Simulation summary

- C11b WSi2 (103)[010] symmetric tilt grain boundary containing interstitial C, 1 solute atom per 1.00 nm²: PBEsol (remark: not checked against measurements) ground-state-site segregation energy from an interstitial site in bulk WSi2 (negative if energetically favourable) -2.69 eV
- interstitial N at the coincidence interface of tetragonal WSi2(110) with Si-terminated 3C-SiC(111), most stable interstitial site, one solute atom per 0.71 nm², matched at 4:9 surface cells, rotated by 0.2°, SiC strained by -1.7% and -2.5%: r²SCAN (remark: not checked against measurements; an idealized interface, with no sites tried inside the SiC) energy change on segregation from an interstitial site in bulk WSi2 (negative if energetically favourable) -4.23 eV
- F interstitial at the coincidence interface between tetragonal WSi2(110) and Ta-terminated TaN(0001) (WC structure), one solute per 0.71 nm² of interface, lattice-matched at 4:9 surface cells with a 0.2° twist, mismatch strain of 3.1% and 2.3% taken up by TaN: PBEsol (remark: not checked against measurements; an idealized interface, with no sites tried inside the TaN) ground-state-site segregation energy from an interstitial site in bulk WSi2 (negative if energetically favourable) -4.19 eV
- tetragonal WSi2(110)/TiN(111) CSL heterointerface (Ti-terminated TiN) with interstitial N, one solute per 0.71 nm² of interface, lattice-matched at 4:9 surface cells with a 0.2° twist, mismatch strain of 1.2% and 0.4% taken up by TiN: PBEsol (remark: not checked against measurements; an idealized interface, with no sites tried inside the TiN) ground-state-site segregation energy from an interstitial site in bulk WSi2 (negative if energetically favourable) -3.62 eV